Simulation summary

- TiN(100) with 3 Cl substituted for each N at 2.8 per nm², from the bare surface, recoil ejection of TiCl2 from the surface, single trajectory, E_recoil = 11.29 eV, TiCl2 with its bridging ligands kicked collectively along the outward normal, 3 Ti–N + 5 Cl–Ti bonds to the surface, Ti depth 2.69 Å below the top atom, cell area 0.71 nm², 0 K: r2SCAN molecular dynamics out-of-plane translational kinetic energy of the TiCl2 group at time 133.52 fs 2.19 eV, out-of-plane translational kinetic energy of the TiCl2 group at time 161.01 fs 1.82 eV, out-of-plane translational kinetic energy of the TiCl2 group at time 191.89 fs 1.39 eV, out-of-plane translational kinetic energy of the TiCl2 group at time 227.66 fs 1.03 eV, out-of-plane translational kinetic energy of the TiCl2 group at time 269.77 fs 0.70 eV, out-of-plane translational kinetic energy of the TiCl2 group at time 320.02 fs 0.51 eV